Relaxed structures from a DFT study of Mg on Hf's site next to S on O's site in HfO2 (P21/c); on the O site with 3 Hf at a mean 2.08 Å

They can include metastable forms, forms that only their symmetry keeps from distorting, and reference structures, such as a clean host or a free molecule. Many lattices were held, and may come from another functional. Learned potentials proposed many of the starting structures, and made any amorphous part.

A supercell with the defect (47 Hf, 1 Mg, 95 O and 1 S atoms, charge +1, net moment 1 μB), relaxed in HSE06:
144
Lattice="-4.2489 10.3633 -5.2169 4.2489 10.3633 5.2169 11.0918 -5.1816 -5.2374" pbc="T T T"
Mg 7.279 5.315 -8.823
O 6.031 6.554 -7.882
O 6.56 3.796 -7.694
O 6.682 9.024 -7.739
O 8.471 5.991 -7.124
O 8.488 11.228 -7.055
O 8.465 0.85 -7.025
O 3.325 6.02 -7.021
Hf 5.111 10.134 -6.767
Hf 5.057 4.96 -6.732
Hf 7.31 7.495 -6.353
Hf 7.287 2.383 -6.328
Hf 2.23 7.568 -6.338
O 9.031 3.47 -6.11
O 9.034 -1.73 -6.05
O 3.884 3.456 -6
O -1.207 8.602 -5.998
O 3.926 8.634 -6.042
O 9.029 8.617 -6.046
O 10.879 -3.877 -5.36
O 10.845 1.252 -5.366
O 0.708 11.704 -5.358
O 5.737 1.256 -5.344
O 0.633 6.431 -5.335
O 5.735 6.422 -5.309
O 10.858 6.44 -5.322
O 5.726 11.613 -5.348
O 10.867 11.581 -5.332
O 6.211 3.913 -5.098
O 1.133 9.102 -5.133
O 6.219 9.091 -5.122
S -1.606 10.449 -4.592
O 8.071 6.855 -4.471
O 8.049 1.739 -4.437
O 2.928 6.895 -4.43
O -2.018 11.99 -4.388
O 2.949 12.088 -4.41
O 8.033 12.054 -4.448
Hf 9.762 2.806 -4.163
Hf -0.347 7.805 -4.22
Hf 9.778 -2.404 -4.142
Hf 4.659 2.782 -4.144
Hf 4.658 7.98 -4.146
Hf 9.747 7.993 -4.143
Hf 4.666 13.173 -4.144
Hf 9.731 13.162 -4.143
Hf -0.321 13.284 -4.131
Hf 6.9 0.212 -3.717
Hf 11.988 0.204 -3.711
Hf 1.813 5.362 -3.688
Hf 6.867 5.391 -3.701
Hf 12.004 5.392 -3.676
Hf 1.758 10.6 -3.718
Hf 6.858 10.569 -3.712
Hf 11.974 10.576 -3.695
Hf 6.867 15.762 -3.711
O 8.615 -0.867 -3.438
O 3.484 4.28 -3.383
O 8.593 4.309 -3.437
O 3.428 9.466 -3.413
O 8.568 9.468 -3.414
O 3.479 14.693 -3.414
O 8.566 14.675 -3.424
O 10.429 1.334 -2.756
O 5.322 1.317 -2.736
O 0.236 6.476 -2.731
O 5.3 6.512 -2.719
O 10.425 6.523 -2.733
O 0.174 11.731 -2.725
O 5.289 11.682 -2.734
O 10.411 11.673 -2.739
O 5.294 16.888 -2.726
O 0.364 9.043 -2.598
O 5.804 -1.328 -2.514
O 0.67 3.835 -2.506
O 5.788 3.841 -2.495
O 10.892 3.848 -2.523
O 5.757 9.023 -2.507
O 10.901 9.037 -2.516
O 0.706 14.24 -2.49
O 5.778 14.195 -2.511
O 2.515 0.917 -1.806
O 7.64 0.867 -1.829
O 2.51 6.06 -1.808
O 7.621 6.069 -1.824
O 12.726 6.05 -1.809
O 2.451 11.201 -1.813
O 7.611 11.238 -1.833
O 2.494 16.426 -1.757
Hf 4.219 15.315 -1.556
Hf 4.253 -0.181 -1.524
Hf -0.919 4.961 -1.524
Hf 4.23 4.977 -1.518
Hf 9.342 4.979 -1.545
Hf 4.2 10.145 -1.537
Hf 9.329 10.153 -1.541
Hf -0.907 15.317 -1.512
Hf -0.921 10.251 -1.419
Hf 1.277 2.416 -1.127
Hf 6.496 2.382 -1.121
Hf 11.545 2.372 -1.106
Hf 1.303 7.552 -1.08
Hf 6.441 7.564 -1.089
Hf 11.553 7.561 -1.094
Hf 6.437 12.725 -1.091
Hf 1.339 12.752 -1.069
Hf 1.262 17.946 -1.054
O 3.039 3.481 -0.753
O 8.179 3.475 -0.806
O 13.221 3.466 -0.826
O 2.995 8.659 -0.808
O 8.142 8.668 -0.792
O 3.057 13.802 -0.825
O 9.979 6.446 -0.126
O 4.871 6.463 -0.106
O 4.861 11.619 -0.124
O 0.271 3.915 0.111
O 10.47 3.929 0.096
O 5.403 3.989 0.112
O 0.241 9.116 0.11
O 5.326 9.114 0.106
O 10.47 9.112 0.093
O 0.239 14.27 0.12
O 5.35 14.295 0.104
O 0.132 19.419 0.091
O 2.058 6.896 0.774
O 7.186 6.93 0.804
O 12.283 6.911 0.791
O 2.07 12.091 0.806
O 7.178 12.063 0.795
O 2.04 17.395 0.912
Hf 3.772 7.993 1.079
Hf 8.909 8.007 1.079
Hf 3.79 13.167 1.069
Hf 6.001 10.568 1.521
Hf 6.034 5.458 1.55
O 2.62 4.28 1.811
O 2.619 9.493 1.825
O 7.72 9.491 1.845
O 2.633 14.712 1.775
O 4.43 6.537 2.508
O 4.452 11.703 2.489
O 4.931 9.042 2.734
Hf 3.358 10.145 3.734
